Calculated properties

GaAl3Sb3As in Pmm2; HSE (remark: without LO-TO splitting); ω_max(Γ): 350 cm⁻¹